Formula; Symmetry; System; Method; Median free path (heat carriers) [nm]; Median speed (heat carriers) [km/s]; Median lifetime (heat carriers) [ps]
ZnGa₂TeSe₃; P1; calculated at 600 K; r2SCAN+rVV10; 45; 2.1; 20
Zr₂Ni₂InBi; I4̄2d; calculated at 300 K; r2SCAN meta-GGA; 65; 2.6; 23
IrP2O7; P-1; at 600 K; r2SCAN meta-GGA; 19; 3.2; 5.3
CdUO4; Cmmm; at 600 K; r2SCAN meta-GGA; 11; 2.8; 4.6
La₃NS₃; Pnma; calculated at 600 K; r2SCAN meta-GGA; 6.6; 1.9; 3.6
Ag2FeGaO4; P-3m1; at 600 K; r2SCAN+U; 20; 3.6; 5.4
Na4TlIn3O8; R-3m; at 600 K; r2SCAN meta-GGA; 18; 2.9; 5.4
Sn₃TeSe₈; R3̄m; calculated at 300 K; r2SCAN+rVV10; 47; 2.0; 20
Ba₂Cu₂GaF₁₂; P1̄; calculated at 300 K; r2SCAN meta-GGA; 12; 2.2; 5.2
CaCoP₂O₇; P1̄; calculated at 600 K; r2SCAN+U; 1.4; 2.7; 0.53
LaAcO₂Te; I4mm; calculated at 300 K; r2SCAN meta-GGA; 28; 2.0; 14
AcHICl; R3m; calculated at 300 K; r2SCAN+rVV10; 41; 1.9; 18
Zn₂FeSbO₆; R3; calculated at 600 K; r2SCAN+U; 19; 3.3; 4.9
Ca3Cu2Zn2P4; P-3m1; at 600 K; r2SCAN meta-GGA; 17; 3.0; 5.6
barium triselenide; Pc; calculated at 300 K; r2SCAN+rVV10; 4.6; 1.3; 3.4
YScIrO₆; P3̄1c; calculated at 600 K; r2SCAN meta-GGA; 23; 2.8; 6.7
Gd₃NbO₇; C222₁; calculated at 300 K; r2SCAN meta-GGA; 13; 2.6; 5.5
Al₄GeS₇; Pmn2₁; calculated at 300 K; r2SCAN meta-GGA; 1.5; 1.4; 1.1
In₂AlP₃; I4̄m2; calculated at 300 K; r2SCAN meta-GGA; 530; 2.8; 180
scheelite-type ScVO4; I41/a; at 600 K; r2SCAN meta-GGA; 2.8; 3.3; 0.79
BaCrSe₂F; P2₁/m; calculated at 300 K; r2SCAN meta-GGA; 20; 2.0; 8.9
15R-SiC; R3m; at 300 K; r2SCAN meta-GGA; 670; 7.1; 84
BiMg₂ScO₆; R3; calculated at 600 K; r2SCAN meta-GGA; 37; 3.6; 7.8
PSe; C2/m; calculated at 300 K; r2SCAN+rVV10; 22; 2.3; 8.1
lithium diphosphate; P1̄; calculated at 600 K; r2SCAN meta-GGA; 21; 3.5; 5.3
SrZnB₂O₅; C2; calculated at 300 K; r2SCAN meta-GGA; 25; 3.0; 7.3
orthorhombic calcium bromide; -; calculated at 300 K; r2SCAN+rVV10; 6.8; 1.6; 4.4
GdGaGe2O7; P21/c; at 300 K; r2SCAN meta-GGA; 48; 3.0; 12
WZ indium phosphide; -; calculated at 300 K; r2SCAN+rVV10; 550; 2.3; 300
ordered ZnSn₀.₅Si₀.₅As₂; I4̄; calculated at 300 K; r2SCAN meta-GGA; 210; 2.4; 73
Na2VOF4; C2/c; at 300 K; r2SCAN+U; 8.0; 2.5; 2.4
LiCrW₂O₈; C2/c; calculated at 600 K; r2SCAN+U; 14; 2.8; 4.4